Calculated properties

Calculations on tetragonal BaPdSiGe2 in #107 ((100) biaxial strain, ε_∥ = +3%, ε_⊥ = 0) with hybrid DFT (HSE06) yield a calculated band gap of 0.00 eV.
With DD-r²SCANH, we obtain for CsRbTe2 in Pmc21 a calculated lowest direct bandgap of 2.452 eV.
Calculations on monoclinic In2Ga4SbP5 in #8 with PET-OMAD-S (machine-learned potential) yield an atomic volume of 22.9 Å³ per atom.
Calculations on tetragonal Ba3BN3 in #123 with DFT (r2SCAN) yield a calculated band gap of 0.80 eV.